Calculated properties

C12H11ClO4S [P-1, no. 2] was studied in r²SCAN+rVV10, where its electrons per atom (filled shells, S 3p) equals 2.8, its band centre from the valence band top (filled shells, S 3p) equals -4.95 eV, its electrons per atom (filled shells, Cl 3p) equals 5.1 and its band centre from the valence band top (filled shells, Cl 3p) equals -3.28 eV.
Within DFT (r2SCAN), Np2Ce2S7 [Imm2, no. 44] is found to have an electrons per atom (filled shells, Ce 5d) of 1.9, an electrons per atom (filled shells, Ce 4f) of 1.1, a band centre from the Fermi level (filled shells, Ce 4f) of -0.68 eV, an electrons per atom (filled shells, Np 6d) of 2.2, an electrons per atom (filled shells, Np 5f) of 4.0 and a band centre from the Fermi level (filled shells, Np 5f) of -1.13 eV.
Within r²SCAN+rVV10, C12H14CuN4O4 [Fdd2, no. 43] is found to have an electrons per atom (filled shells, N 2p) of 3.4, a band centre from the valence band top (filled shells, N 2p) of -5.71 eV, an electrons per atom (filled shells, H 1s) of 0.6 and a band centre from the valence band top (filled shells, H 1s) of -5.50 eV.
Ta2NiCa2O8 [C2/c, no. 15] was studied in r²SCAN+U, where its electrons per atom (filled shells, Ni 3d) equals 8.2, its band centre from the valence band top (filled shells, Ni 3d) equals -2.42 eV, its electrons per atom (filled shells, Ta 5d) equals 2.4, its band centre from the valence band top (filled shells, Ta 5d) equals -3.65 eV, its electrons per atom (filled shells, O 2p) equals 5.0 and its band centre from the valence band top (filled shells, O 2p) equals -2.35 eV.
Within DFT (r2SCAN), Zn2CoZr6 [P-62m, no. 189] is found to have an electrons per atom (filled shells, Zr 4d) of 3.2, a band centre from the Fermi level (filled shells, Zr 4d) of -1.52 eV, an electrons per atom (filled shells, Co 3d) of 7.9, a band centre from the Fermi level (filled shells, Co 3d) of -2.17 eV, an electrons per atom (filled shells, Zn 3d) of 9.9 and a band centre from the Fermi level (filled shells, Zn 3d) of -7.01 eV.
Within DFT (r2SCAN), Ga4La3Ge2 [C2/m, no. 12] is found to have an electrons per atom (filled shells, La 5d) of 2.1, a band centre from the Fermi level (filled shells, La 5d) of -1.97 eV, an electrons per atom (filled shells, La 4f) of 0.1, a band centre from the Fermi level (filled shells, La 4f) of -1.68 eV, an electrons per atom (filled shells, Ga 4s) of 1.0 and a band centre from the Fermi level (filled shells, Ga 4s) of -6.94 eV.
Within r²SCAN+rVV10, zinc nitrate [R3, no. 146] is found to have an electrons per atom (filled shells, Zn 3d) of 10, a band centre from the valence band top (filled shells, Zn 3d) of -4.85 eV, an electrons per atom (filled shells, N 2p) of 1.8, a band centre from the valence band top (filled shells, N 2p) of -8.22 eV, an electrons per atom (filled shells, O 2p) of 4.5 and a band centre from the valence band top (filled shells, O 2p) of -3.61 eV.
PtIrMg4La2 [Amm2, no. 38] was studied in DFT (r2SCAN), where its electrons per atom (filled shells, La 5d) equals 2.6, its band centre from the Fermi level (filled shells, La 5d) equals -2.10 eV, its electrons per atom (filled shells, La 4f) equals 0.2, its band centre from the Fermi level (filled shells, La 4f) equals -1.63 eV, its electrons per atom (filled shells, Ir 5d) equals 8.5 and its band centre from the Fermi level (filled shells, Ir 5d) equals -2.31 eV.
Within DFT (r2SCAN), Zn6Cu5Pd [Cmmm, no. 65] is found to have an electrons per atom (filled shells, Pd 4d) of 9.6, a band centre from the Fermi level (filled shells, Pd 4d) of -3.47 eV, an electrons per atom (filled shells, Cu 3d) of 9.8, a band centre from the Fermi level (filled shells, Cu 3d) of -3.34 eV, an electrons per atom (filled shells, Zn 3d) of 10 and a band centre from the Fermi level (filled shells, Zn 3d) of -7.70 eV.
Sn3Pd4Ca2Sb [P-4m2, no. 115] was studied in DFT (r2SCAN), where its electrons per atom (filled shells, Sb 5s) equals 1.7, its band centre from the Fermi level (filled shells, Sb 5s) equals -9.77 eV, its electrons per atom (filled shells, Sb 5p) equals 3.6 and its band centre from the Fermi level (filled shells, Sb 5p) equals -3.56 eV.
Within DFT (r2SCAN), Au6LaBa2 [P6/mmm, no. 191] is found to have an electrons per atom (filled shells, Au 5d) of 9.8 and a band centre from the Fermi level (filled shells, Au 5d) of -4.53 eV.
Au17Ba2 [R-3m, no. 166] was studied in DFT (r2SCAN), where its electrons per atom (filled shells, Ba 5p) equals 6.0, its band centre from the Fermi level (filled shells, Ba 5p) equals -13.62 eV, its electrons per atom (filled shells, Au 5d) equals 9.8 and its band centre from the Fermi level (filled shells, Au 5d) equals -4.34 eV.